Simulation summary

r2SCAN gives an O atom (of a hydroxyl; neighbours Ga at 1.92 Å (which has 4 O), Zn at 1.96 Å (4 O), Zn at 2.39 Å (5 O); H at 0.974 Å; 0.97 Å from the defect) at interstitial H (charge +1; as a hydroxyl; nearest metals Zn at 2.3 Å, Ga at 2.4 Å, Zn at 2.8 Å, Zn at 2.9 Å and Zn at 3.1 Å) in amorphous InGaZnO$_{4}$ with a low mass density of 5.53 g cm⁻³ (remark: not checked against measurements; a learned potential made the glass; without the cell's charged background, about 0.2 eV higher per unit of positive charge; with the core hole its sign may differ) an O 1s BE shift (initial state only) vs. mean O BE of the defect-free film of 1.12 eV and an O 1s binding energy shift without final-state effects, relative to the same atom in the absence of the defect of 1.48 eV.